r2SCAN run on O vacancy with 2 F added, near the interface between amorphous SiO2 and the amorphous InGaZnO4 beneath it (model 2), within non-crystalline InGaZnO4, 0.5 Å from interface no. 2 (remark: one site in one model; the defect moves or rebonds away from this site; a lower structure may be missing; not checked against measurements) finished: binding energy of 2 F relative to free atoms (positive = bound), with the Fermi level at the valence band maximum of amorphous InGaZnO4 = 6.10 eV, EB (positive = exothermic binding) from 2 atomic F, midgap EF in a-InGaZnO4 = 7.61 eV, Eb relative to 2 free F atoms (positive if bound), EF at the CBM of a-InGaZnO4 = 9.12 eV